DFT results

Formula & Symmetry & Case & Method & Remark & Computed band gap [eV] & observed \\
\hline
SiO₂ & Pna2₁ & (100) facet, 10.2 Å film & HSE & - & 4.0 & bulk SiO2 (phase not stated): band gap 9.0 eV (300 K) \\
FeMoSi₂ & P2₁ & (001) facet, 4.7 Å film & r²SCAN & - & 0.0 & - \\
SnSb2Te4 & R-3m & - & GGA-PBEsol & doubtful: the gap is so narrow that the bands may be crossed or inverted & 0.0 & - \\
PbBi & P4/mmm & (110) facet, 12.5 Å film & WC & - & 0.0 & - \\
TaMo4 & R-3m & (0001) surface, 18.2 Å film & GGA-PBEsol & - & 0.0 & - \\
zinc-blende GaN & - & - & LDA & - & 1.9 & band gap 3.3 eV (zincblende, 0 K) \\
CoPdGe & P4/nmm & - & LDA & - & 0.0 & - \\
Cr₃GeN & P4̄2₁m & - & GGA-PBEsol & - & 0.0 & - \\